When Mn incorporated on the P sublattice in Cu3PSe2S2 in Pmn21 is calculated with r²SCAN, against HSE06's band edges, the defect's acceptor level, above the valence-band top is 0.81 eV, the defect's deepest level, from the nearer band edge is 0.77 eV, the peak of the defect's emission is 0.73 eV and the defect's classical barrier to capture is 1.61 eV.

We ran the study of a defect (r²SCAN+rVV10, against HSE06's band edges) on interstitial Si in PrTeI in Pmmn and found that its defect's formation energy in mid-gap, under the growth that favours it is 2.01 eV and its interstitial's formation energy in mid-gap, from its element is 2.01 eV.

We ran r2SCAN on Ca2CuGa3 in Cm and found that its formation energy is -0.50 eV per atom.

When K2MgBr4 in I4/mmm is calculated with HSE06, the calculated band gap is 5.02 eV.

We ran the study of a defect (r²SCAN, along one configuration coordinate) on Pb on Lu's site in fergusonite LuNbO4 in C2/c and found that its width of the defect's emission band at half its height, at 300 K is 0.57 eV and its defect's Huang-Rhys factor is 10.3.

We ran r2SCAN on the (120) surface plane of orthorhombic perovskite SmScO3 and found that its surface energy is 1.64 J/m².

When Bi2MgO4 in C2/m is calculated with DD-RSH-CAM with spin-orbit coupling, the calculated band gap is 3.92 eV.

When BaNiIr2 in R3m is calculated with r2SCAN, the density is 10.65 g/cm³, the energy above competing phases is 65 meV/atom, the cohesive energy is 5.44 eV/atom and the states at Fermi level is 0.65 per eV per atom.

When Ba5Sb2O2 in C2/m is calculated with evGW0, the calculated band gap is 1.99 eV.

We ran r²SCAN+rVV10 on a neutral S vacancy in Ag2HgSiSe3S in Cm (S-rich) and found that its formation energy is 1.74 eV.

We ran r²SCAN, from the Fermi surface on CsCl-type IrGa and found that its mean plasma frequency is 4.84 eV.

When the (010) surface plane of TiGaSi in Cmcm is calculated with PET-MAD, the adsorption energy of whole CO by a learned potential, which relaxed the structures is -1.86 eV.

When ZnInON in Pca21 is calculated with r2SCAN, the density is 6.38 g/cm³, the energy above competing phases is 33 meV/atom and the cohesive energy is 3.71 eV/atom.

We ran RPBE on ScTi2N3 in C2/m (slab: large) and found that its adsorption energy of O by RPBE is -0.426 eV.

We ran r2SCAN on Ti4Fe in I4/m and found that its magnetic moment is 0.14 μB per atom.

We ran r2SCAN on KCa(CO3)F in P-6m2 and found that its magnetic moment is 0.00 μB per atom.